* KAg3P in P63/mmc: r²SCAN average volume per atom 23.0 Å³/atom
* Li6Ba6BeB47 in P4mm: r²SCAN formation energy from the elements -0.38 eV atom⁻¹
* Ni1 O1 in Fm-3m, no. 225: r²SCAN+U current spin polarization along the optimal direction 0.00 %, max. AM spin splitting 0.00 eV, mean altermagnetic spin-splitting energy ⟨ΔE⟩ 0.000 eV
* Ag4 Ba1 Hf1 in Pmma, no. 51: r²SCAN density 8.47 g/cm3, E_hull (compound itself excluded from the hull) 37 meV per atom, atomization energy per atom 3.46 eV atom⁻¹, density of states at the Fermi level 0.44 per eV per atom